{"formula": "IGZO", "sg": "P2/m, monoclinic", "case": "Li_Zn-N_O pair, Ga and Zn ordered in rows, charge +1, spin 1/2, on the O site with 2 Ga and 2 Zn at a mean 2.03 Å, about C1 symmetry, nucleus: Ga with 4 O at 1.87 to 2.06 Å and 1 N at 2.10 Å, 2.1 Å from the atom with the most spin", "xc": "DFT-HSE06", "remark": "this charge is never the stable one; the isotropic part lacks core polarization", "smallest-magnitude principal value of the ⁶⁹Ga hyperfine tensor [MHz]": -3.15, "gallium-69 hyperfine parameter along the principal axis of second-strongest coupling [MHz]": -4.62, "largest-magnitude principal value of the ⁶⁹Ga hyperfine tensor [MHz]": 19.8}
{"formula": "scission of surface-bound Mo(PF2)2(PF3) into surface-bound Mo(PF2)(PF3) and PF2 on Mo(110)", "xc": "harmonic transition-state theory on r2SCAN+rVV10//rev-vdW-DF2", "remark": "the same calculation in rev-vdW-DF2 missed its lab check on barriers; further bonds break past the saddle", "lg(k_rev/s⁻¹) at 300 °C, site-normalised, unit coverages": 5.2}
{"formula": "single W adatom on a monolayer of W adopting the in-plane lattice of Ru(0001)", "xc": "transition-state theory on RPBE with r2SCAN+rVV10's prefactor", "remark": "not checked against measurements; the added element's arrangement is assumed", "jump rate per path along the easiest diffusion direction at 25 °C [s⁻¹]": 1.4e+08, "jump rate per path along the easiest diffusion direction at 100 °C [s⁻¹]": 9.9e+08, "jump rate per path along the easiest diffusion direction at 250 °C [s⁻¹]": 9.4e+09, "jump rate per path along the easiest diffusion direction at 400 °C [s⁻¹]": 3.2e+10}
{"formula": "amorphous 3:1:2 indium-gallium-zinc oxide", "case": "Zn atom (neighbours O at 1.93, 1.93, 2.05 and 2.15 Å; nearest metal In at 3.10 Å), non-defective cell, melt-quench realization 3", "xc": "LAK ΔSCF on r2SCAN geometries", "remark": "not checked against measurements; a learned potential made the glass", "Zn 2p core-level binding energy shift relative to the Zn average in the defect-free film [eV]": 0.15}
{"formula": "clean W(110) surface", "case": "reaction MoOCl4 → MoOCl3* + Cl* at a full inhibitor layer of butanethiol (bound by BuSH → C4H9* + S* + ½ H2; 2.7 per nm²), less one molecule per cell,, at a gas pressure of 10 Pa, in a 1.48 nm² simulation cell", "xc": "transition-state theory on rev-vdW-DF2//r2SCAN+rVV10", "remark": "not checked against measurements; other bonds change too; with estimated vibrations", "log10 of the reverse rate constant in s⁻¹ at 400 °C": 7.4}
{"formula": "C dangling bond (backed by three Si) near the interface of nitrided SiO2 on 4H-SiC(11-20)", "case": "0.8 Å into the 4H-SiC from interface 2", "xc": "DFT-HSE06", "remark": "one site in one model; shallow levels aren't counted", "stable charge state at the VBM of 4H-SiC [e]": 0.00, "stable defect charge in the n-type limit (EF = E_CBM) of 4H-SiC [e]": -1}
{"formula": "amorphous 2:1:2 indium-gallium-zinc oxide", "case": "Zn atom (bonded to 4 O; 3.72 Å from the defect) at an O vacancy (charge +2; the missing O was bonded to 3 In; nearest metals In at 2.2 Å, In at 2.9 Å, In at 3.0 Å, Zn at 3.1 Å and Ga at 3.6 Å)", "xc": "LAK on r2SCAN geometries", "remark": "such values missed their lab check; a learned potential made the glass", "⁶⁷Zn quadrupole coupling constant (C_Q) [MHz]": -31.0}
{"formula": "gas-phase dissociation GaCl(OH2)⁻ (in loosely held pieces) → Ga(OH2)⁻ (as loosely held pieces) + Cl", "xc": "ωB97M-V//ωB97X-D3(BJ)", "remark": "not checked against measurements", "dissociation energy at 0 K [eV]": 4.79}
{"formula": "pyridine adsorbed on fluorinated monoclinic HfO2(001), with 7.6 bridging F per nm²", "case": "molecular adsorption, coverage 0.95 nm⁻²", "xc": "RPA+rSE@PBEsol//r2SCAN+rVV10", "remark": "not checked against measurements; one of several forms of this termination; the surface is metastable, as it has a lower form", "adsorption energy, defined as E(adsorbate/surface) − E(surface) − E(free adsorbate) [eV]": -1.61}
{"formula": "otherwise H-covered 3C-SiC(001)-2×1", "case": "band of the bend of CH bonded to C and Si (the higher in wavenumber of 2 such; one mode per cell) at the reacting site after the step C2H2(g) → C2H2* (at the two atoms of one dimer (bare Si and bare Si)), cell area 1.5 nm²", "xc": "rev-vdW-DF2", "remark": "the product may have lower forms", "ν̃_harm [cm⁻¹]": 1222}
{"formula": "amorphous Hf2Si2O5N2", "case": "reaction Hf-N + NH3 → Hf-NH2 + H-N of one molecule with one Hf-N bond, at one 2.06 Å bond picked for a low transition state, with the attacked Hf bonded to 3 O and 2 N, and the leaving N to 4 Hf at angles of 94°, 103° and 136° to the bond", "xc": "PBE0-D3(BJ) on r2SCAN+rVV10 geometries", "remark": "the same calculation in r2SCAN+rVV10 missed its lab check on reaction energies; a learned potential made the glass; other bonds change too; the search is unsure in glasses with a metal; the attacked bond doesn't fully break", "energy change on reaction, starting from the free gas and the gas-free glass (negative when favoured) [eV]": -0.69}
{"formula": "silver", "sg": "Fm-3m, cubic", "case": "unsupported (111) film with a thickness of 1.19 nm, made, conduction along [1-21] at 300 K, 5 atomic planes thick", "xc": "RPBE on rescaled r2SCAN geometries", "remark": "not checked against measurements", "Sharvin conductance per unit width with EF shifted by -0.2 eV [G₀/nm]": 12.6, "Sharvin conductance per unit width with EF shifted by -0.1 eV [G₀/nm]": 13.0, "Sharvin conductance per unit width with EF shifted by +0.1 eV [G₀/nm]": 13.2, "Sharvin conductance per unit width with EF shifted by +0.2 eV [G₀/nm]": 13.1}
{"formula": "Ti(CH3CH(CH3)OH)(CH3CH(CH3)O)3(NH2) adsorbed on N/Ti-terminated TiN(100)", "xc": "rev-vdW-DF2", "q_ads (Bader) [e]": -0.74, "adsorption-induced work function shift Δφ for a surface area of 1.34 nm² per adsorbate [eV]": -0.90, "highest harmonic wavenumber of the adsorbate [cm⁻¹]": 3452}
{"formula": "fifth transition state in the aqueous cleavage of the Si-N bond of Si(NH2)F2-NHSiH3 (a cluster model of silicon nitride) by water (helped by H3PO4)", "case": "3 further explicit waters, etchant at 1 mol/L, associative path; at this point: Si-O breaks", "xc": "ωB97M-V/SMD//B3LYP-D4", "Wiberg bond order (WBO) of the silicon–nitrogen bond to the leaving group": 0.50, "charge of the central Si in Knizia's intrinsic atomic orbital scheme [e]": 1.92, "charge of the departing N atom in the intrinsic atomic orbital basis [e]": -0.93}
{"formula": "gaseous Si(CH2Ph)F3", "case": "name: (benzyl)trifluorosilane", "xc": "ωB97M-V//ωB97X-D3(BJ)", "remark": "not checked against measurements; the ion is at best metastable", "vertical photodetachment energy of the anion [eV]": 1.38}
{"formula": "β-silicon nitride", "case": "Be_Si, direction-averaged, defect charge -2, carrier-phonon scattering not included", "xc": "PBEsol (partly with r2SCAN force constants) + T-matrix and Boltzmann transport", "remark": "the same calculation in r2SCAN missed its lab check on dopants that give free carriers; the defect's scattering is probably a little low; the change in the bonds probably reaches beyond the atoms calculated; this method makes the pure crystal's conductivity far too high; a defect's relative effect may be much too large", "number density of defects degrading the 300 K lattice thermal conductivity by 10% [cm^-3]": 3.9e+19, "number density of defects degrading the 300 K lattice thermal conductivity by 50% [cm^-3]": 6.4e+20}
{"formula": "BaAuSn3", "sg": "I4mm, tetragonal", "case": "geometry optimized at the r²SCAN level", "xc": "DFT-r2SCAN", "areal ballistic conductance for transport normal to the (001) plane [×10¹⁵ S/m²]": 0.122, "areal ballistic conductance for transport normal to the (100) plane [×10¹⁵ S/m²]": 0.356, "areal ballistic conductance for transport normal to the (110) plane [×10¹⁵ S/m²]": 0.348, "areal ballistic conductance for transport normal to the (101) plane [×10¹⁵ S/m²]": 0.328, "areal ballistic conductance for transport normal to the (111) plane [×10¹⁵ S/m²]": 0.336}
{"formula": "a-Al2O3 with an OH site density of 7.2 sites/nm²", "case": "reaction [C6H6N]* + WF6 → F* + [C6H6N]WF5 at a full inhibitor layer of aniline (bound by aniline + OH* → C6H6N* + H2O; 4.5 per nm²), less one molecule per cell,, 1.11 nm² supercell", "xc": "HSE06-D3(BJ)//r2SCAN+rVV10", "remark": "not checked against measurements; from a constrained structure, not a true saddle; one patch of a glass that a learned potential made; the slab has a lower form", "ETS relative to the separated reactants [eV]": 0.88, "reaction barrier from the adsorbed state [eV]": 1.62}
{"formula": "Ge (Fd-3m) with In on 1.56% of the Ge sites (6.8×10²⁰ cm⁻³)", "case": "periodic array of neutral dopants, at the undoped r2SCAN lattice, no spin-orbit coupling, conduction band edge taken at L", "xc": "DFT-r2SCAN", "remark": "the same calculation in HSE06 missed its lab check", "ΔEBM (pristine host, rigid-band model, equal hole density) [eV]": 0.637, "m_opt (pristine host, rigid-band model, equal hole density) [m₀]": 0.287, "unscreened plasma frequency ħω_p (rigid-band model of the undoped host, same hole density) [eV]": 1.81}
{"formula": "N on O's site in amorphous In-Ga oxide (In:Ga = 3:1)", "case": "at an O site originally bonded to In at 2.15 Å, In at 2.16 Å, In at 2.17 Å, In at 2.21 Å, Fermi level at the conduction band minimum, against ½N2 and ½O2", "xc": "HSE06 (relaxed in HSE06)", "remark": "a learned potential made the glass; not checked against measurements, and a related check on crystals missed; one site in one model; includes a lasting rearrangement of the glass", "charged-state formation energy (q = +1) [eV]": 5.99}
{"formula": "initially bare rutile TiO2(110), after adsorbing 0.9 HCl per nm²", "case": "1.15 nm² cell", "xc": "r2SCAN+rVV10", "remark": "sensitive to the slab's thickness", "Q_Bader (mean, before modification) of surface Ti that ends up bonded to 1 added Cl [e]": 2.33, "mean net atomic charge (Bader) after modification, surface Ti with 1 added Cl neighbors [e]": 2.32, "mean Ti–O back-bond length before modification, for back bonds that stay intact, surface Ti bonded to 1 of the added Cl [Å]": 1.911, "average length of the unbroken Ti–O back bonds after surface modification, for surface Ti atoms with 1 added Cl attached [Å]": 1.995}
{"formula": "the reaction SiBr2CH3* → CH3* + SiBr2* on Si-terminated TaSi2(10-12)", "xc": "harmonic transition-state theory on rev-vdW-DF2", "remark": "this method missed its lab check on barriers", "log10(k1/s⁻¹), forward step, T = 200 °C": 3.0, "log10(k1/s⁻¹), forward step, T = 300 °C": 4.7, "log10(k1/s⁻¹), forward step, T = 400 °C": 5.8, "lg(k_rev/s⁻¹) at 300 °C, site-normalised, unit coverages": 6.2}
{"formula": "YNi2Ge2", "sg": "I4/mmm, tetragonal", "xc": "r2SCAN with spin–orbit coupling + Boltzmann transport", "remark": "the same calculation in r2SCAN missed its lab check", "electron-phonon resistivity at 673 K along [100] [μΩ·cm]": 66.8, "electron-phonon resistivity at 673 K along [001] [μΩ·cm]": 35.2, "phonon-limited electrical resistivity at 673 K, averaged over directions [μΩ·cm]": 51.4}
{"formula": "gaseous NbF5(PH3)", "xc": "PBE0-D3(BJ)", "permanent electric dipole moment [D]": 3.92, "E_HOMO [eV]": -9.43, "calculated HOMO/LUMO gap, ΔEH-L [eV]": 6.80, "zero-point vibrational energy [kJ mol⁻¹]": 99.5, "standard-state entropy at 298 K [J/(mol K)]": 414, "harmonic frequency of the strongest IR band [cm⁻¹]": 681}